Computed values

With DFT (r2SCAN), we obtain for the yttrium gallium telluride YGaTe₂ [Amm2] (remark: doubtful: this method may have relaxed the cell to another structure than the given one) an average volume per atom of 26.9 Å³ per atom.